Formula & Space group & Case & Functional & Remark & Result \\
\hline
interstitial C at the coincidence interface of RuAl(110) with Si-terminated 3C-SiC(111) & - & one solute atom per 1.64 nm², matched at 13:20 surface cells, rotated by 16.1°, SiC strained by 0.8% and -1.3% & DFT-r2SCAN & not checked against measurements; an idealized interface, with no sites tried inside the SiC; the host has moments that may be an artifact & E_seg^FS, interstitial solute from bulk RuAl to the RuAl fracture surface (negative = bound) -1.04 eV \\
Ir(111)-(2×2) with 0.25 ML of O in fcc sites & - & O atom (bonded to C, and to Ir of the surface) of intact adsorbed CF3COOH, adsorbed at a surface density of 0.98 × 10¹⁴ per cm² & RPBE ΔSCF on r²SCAN+rVV10 geometries & its lab check passed, but had no case like this; at best metastable, as a reacted form is lower; a bond of the surface opens & O 1s binding energy (referenced to the Fermi level, calibrated to one measured line) 530.38 eV \\
β-Ga2O3 & C2/m & Fe on Ga's site, octahedral Ga site, charge +2, 3 unpaired electrons, no free-carrier scattering, 1e20 defects/cm³ & HSE06 (partly with r²SCAN force constants) + T-matrix and Boltzmann transport & the same calculation in r2SCAN missed its lab check on dopants that give free carriers; leaves out scattering by the defect's spin or reorientation; the change in the bonds probably reaches beyond the atoms calculated & mean inverse phonon lifetime at 1.5 THz from the defect mass difference alone 0.016 ns⁻¹; mean inverse phonon lifetime at 2 THz from the defect mass difference alone 0.062 ns⁻¹; mean inverse phonon lifetime at 3 THz from the defect mass difference alone 0.32 ns⁻¹; mean inverse phonon lifetime at 4 THz from the defect mass difference alone 2.8 ns⁻¹; mean inverse phonon lifetime at 6 THz from the defect mass difference alone 5.0 ns⁻¹ \\
Cs adatom on a free-standing 1H-MoSe2 monolayer containing a single top-layer Se vacancy & - & adsorption minimum, atom coming from beneath the sheet & r²SCAN+rVV10 & this method missed its lab check & z − z_mid, with z_mid the mid-plane of the sheet -4.55 Å \\